Simulation summary

| Crystal | Case | Functional | Remark | Result |
|---|---|---|---|---|
| amorphous InGaZnO4 | Zn atom (bonded to 4 O at 1.87 to 2.14 Å), defect-free, quenched sample 3 | HSE06 on r2SCAN geometries | such values missed their lab check; a learned potential made the glass | electric quadrupole interaction constant C_Q(⁶⁷Zn) -26.8 MHz |
| amorphous SiO₂ with 4.1 OH/nm² | reaction [C11H19O2]* + Ru(EtCp)2 → EtCp* + [C11H19O2]Ru(EtCp)* (Ru(EtCp)2 = bis(ethylcyclopentadienyl)ruthenium) at a full inhibitor layer of 2,2,6,6-tetramethyl-3,5-heptanedione (enol) (bound by Hthd + OH* → C11H19O2* + H2O; 1.4 per nm²), less one molecule per cell,, 1.45 nm² slab cell, gas phase at 10 Pa | transition-state theory on ωB97M-V//r2SCAN+rVV10 | not checked against measurements; from a constrained structure, not a true saddle; one patch of a glass that a learned potential made; the slab has a lower form; with estimated vibrations | log10 of the forward rate constant from the adsorbed state (s⁻¹) at 250 °C -48.7 |